Simulation summary

Na2Ag2MnCl6 (space group C2/m)
functional: r²SCAN+U+rVV10
valence-band hole effective mass at an angle of 10° to the reciprocal axis c*: 1.5 m₀
hole mass along the b-axis: 1.5 m₀
mh at 10° to [100]: 13 m₀

C26H22N4O4 (space group P-1)
functional: r²SCAN+rVV10
conduction-band effective mass: 2.90 m₀

CeGdCu2O2Te2 (space group No. 99)
functional: r²SCAN
Ce spin moment magnitude (with SOC): 0.91 μ_B
Gd spin moment magnitude (with SOC): 6.83 μ_B

TiVRuAl (space group No. 216)
functional: r²SCAN
dNN(Ti–Ru): 2.66 Å
dNN(V–Al): 2.66 Å